* Ti4TaW13 in P3m1, close pair: DFT-PBEsol (remark: doubtful: the reference from which the result counts may be unsound) binding energy E$_{b}$ of the defect pair (negative for attraction) 0.159 eV
* Nb9Pd25Ge2 in Cm, close pair: HISS (remark: doubtful: it includes the strain energy of another functional's geometry) binding energy E$_{b}$ of the defect pair (negative for attraction) 1.276 eV
* Ga$_{2}$Al$_{22}$Hf$_{9}$Sc$_{3}$ in P1, no. 1, dopants close together: SevenNet-l3i5 (machine-learned potential) (remark: doubtful: the cells may differ in a second way, such as a distortion that only some of them made, so their differences needn't come from the stated change) binding energy E$_{b}$ of the defect pair (negative for attraction) -0.034 eV
* In$_{2}$Ag$_{4}$B$_{2}$PSe$_{7}$ in P1, no. 1, widely separated impurity pair: DFT-PBEsol binding energy E$_{b}$ of the defect pair (negative for attraction) -0.018 eV
* Bi$_{2}$Cd$_{9}$Mg$_{6}$Se$_{13}$ in Cm, no. 8, widely separated impurity pair: PBEsol+D3(BJ) (remark: doubtful: it includes the strain energy of another functional's geometry) binding energy E$_{b}$ of the defect pair (negative for attraction) 0.005 eV
* Al$_{4}$Ga$_{12}$AsN$_{13}$P$_{2}$ in P3m1, no. 156, widely separated impurity pair: DFT-HSE06 (remark: doubtful: it includes the strain energy of another functional's geometry) binding energy E$_{b}$ of the defect pair (negative for attraction) -1.372 eV
* Pt$_{3}$BSi$_{8}$P$_{6}$ in P1, no. 1, widely separated impurity pair: r2SCAN+rVV10 binding energy E$_{b}$ of the defect pair (negative for attraction) 0.697 eV
* CdAg5Al10 in Cm, close pair: SCAN+rVV10 (remark: doubtful: it includes the strain energy of another functional's geometry) binding energy E$_{b}$ of the defect pair (negative for attraction) -0.246 eV